DFT results

PBE+U run on cesium copper cobalt fluoride (CsCuCoF5) [C2/c] finished: net moment = 0.0 μB per atom